DFT results

1. ordered Sn0.25Si0.75C [P-43m]: PET-OMat-S (machine-learned potential) G_VRH 149.5 GPa, Young's modulus (Voigt–Reuss–Hill average) 351.0 GPa, maximum zone-centre phonon frequency ω_max of the modelled cell 786.6 cm-1, E_mix (ref. SiC and SnC, both F-43m) 97.42 meV/atom, Poisson's ratio ν_H in the Hill approximation 0.174, Vickers hardness (empirical model) 22.57 GPa
2. ordered Ga0.75Al0.25Sb0.5As0.5 [Pm]: PET-OMat-S (machine-learned potential) G_VRH 33.16 GPa, Young's modulus (Voigt–Reuss–Hill average) 82.16 GPa, maximum zone-centre phonon frequency ω_max of the modelled cell 335.9 cm-1
3. Pb6SeSTe4 [Cmmm]: MACE-MPA-0 (machine-learned potential) G_VRH 19.63 GPa, Young's modulus (Voigt–Reuss–Hill average) 50.35 GPa, maximum zone-centre phonon frequency ω_max of the modelled cell 181.1 cm-1, Poisson's ratio ν_H in the Hill approximation 0.282, v_L (polycrystal) 2.890 km/s, isotropic aggregate V_S 1.591 km/s
4. Y2Ga2AlInN6 [P1]: PET-MAD-S 1.6+D3(BJ) (machine-learned potential) G_VRH 62.12 GPa, Young's modulus (Voigt–Reuss–Hill average) 164.9 GPa, maximum zone-centre phonon frequency ω_max of the modelled cell 725.5 cm-1, E_mix (ref. YGaAlN3 and YGaInN3, both Cc) 16.09 meV/atom
5. GaAl5As2P4 [Cm]: PET-OMat-S (machine-learned potential) G_VRH 28.13 GPa, Young's modulus (Voigt–Reuss–Hill average) 76.50 GPa, maximum zone-centre phonon frequency ω_max of the modelled cell 357.3 cm-1, E_mix (ref. GaAl5As6 and GaAl5P6, both C2/m) 6.183 meV/atom
6. Ga4Al2P5As [Cm]: GFN1-xTB (tight binding) G_VRH 36.56 GPa, Young's modulus (Voigt–Reuss–Hill average) 92.56 GPa, Poisson's ratio ν_H in the Hill approximation 0.266, Vickers hardness (empirical model) 5.521 GPa
7. ordered Mg0.75Zn0.25SiN2 [P1]: PET-OMAD-S (machine-learned potential) G_VRH 103.6 GPa, Young's modulus (Voigt–Reuss–Hill average) 260.2 GPa, maximum zone-centre phonon frequency ω_max of the modelled cell 932.1 cm-1, E_mix (ref. MgSiN2 and ZnSiN2, both Pna21) -1.321 meV/atom, Poisson's ratio ν_H in the Hill approximation 0.256, v_L (polycrystal) 9.414 km/s
8. Na2SrCdSb2 [Pmc21]: r²SCAN G_VRH 16.11 GPa, Young's modulus (Voigt–Reuss–Hill average) 41.29 GPa, Poisson's ratio ν_H in the Hill approximation 0.282, v_L (polycrystal) 3.402 km/s, isotropic aggregate V_S 1.875 km/s, Debye temperature derived from elastic moduli 201.2 K